Computed values

At the r2SCAN+rVV10 level, Hf2CoCu3Al2 (P3m1) (-1.6% uniaxial strain along [11-20]) shows a V/N of 14.5 A^3/atom. At the DFT (PBEsol) level, Pb4Cd2Se3Te3 (Cm) shows a V/N of 28.7 A^3/atom. At the EAM (force field) level, Ti2Cu7 (C2/m) shows a V/N of 13.3 A^3/atom. According to PET-OMat-S (machine-learned potential), SrCaNI (R3m) has a V/N of 25.3 A^3/atom. According to MACE-MPA-0 (machine-learned potential), ordered In0.8Ga0.2N (I4/m) (-1.6% axial strain in the [100] direction) has a V/N of 12.3 A^3/atom. According to r2SCAN meta-GGA, TiNbCo4 (P4122) (remark: doubtful) has a V/N of 12.7 A^3/atom. According to rVV10, WSnS2Se2 (P-3m1) has a V/N of 22.5 A^3/atom. According to SevenNet-0 (machine-learned potential), La2ScNi9 (R-3m) has a V/N of 14.6 A^3/atom. According to r2SCAN meta-GGA, VCu (P4/mmm) has a V/N of 12.3 A^3/atom. According to r2SCAN meta-GGA, Ga3AlNAs3 (P3m1) has a V/N of 19.8 A^3/atom. At the SevenNet-0 (machine-learned potential) level, RuCoCu2Al6 (P3m1) shows a V/N of 14.7 A^3/atom. At the r2SCAN+D3(BJ) level, SnHfBr6 (C2/m) (remark: doubtful: two programs disagree under rev-vdW-DF2) shows a V/N of 32.7 A^3/atom. According to r2SCAN meta-GGA, CGe13Si2 (P3m1) (under biaxial strain of +1% in the (0001) plane) has a V/N of 21.5 A^3/atom. According to DFT (PBEsol), CsEuTe2 (P63/mmc) (-1.2% axial strain in the [0001] direction) has a V/N of 39.9 A^3/atom. At the PET-OMat-S (machine-learned potential) level, AlIn4Sb3As2 (R3m) shows a V/N of 32.4 A^3/atom. According to MACE-MPA-0+D3(BJ) (machine-learned potential), I2Br (C2) (+0.5% axial strain in the [100] direction) has a V/N of 41.3 A^3/atom. According to PET-MAD-S 1.6+D3(BJ) (machine-learned potential), LaY5Sc2O12 (P1) (at 9 GPa) has a V/N of 13.6 A^3/atom. According to DFT-LDA, Sr5Ag (P4/mmm) (under biaxial strain of -2% in the (100) plane) has a V/N of 38.2 A^3/atom. According to PET-OMat-S (machine-learned potential), Pd5Cu2Sb (I4/mmm) has a V/N of 15.1 A^3/atom. According to r2SCAN meta-GGA, CsInHgSe2 (Cmme) has a V/N of 36.2 A^3/atom. At the r2SCAN meta-GGA level, AgCuF6 (P312) shows a V/N of 12.0 A^3/atom. According to PET-MAD-S 1.6 (machine-learned potential), K2NaLaF6 (I4/m) has a V/N of 17.6 A^3/atom. According to DFT (PBEsol), InAlPBi (P3m1) has a V/N of 28.0 A^3/atom. At the r2SCAN+D3(BJ) level, C2H6Hg2O6Te2 (C2/c) (at 6 GPa) shows a V/N of 10.2 A^3/atom.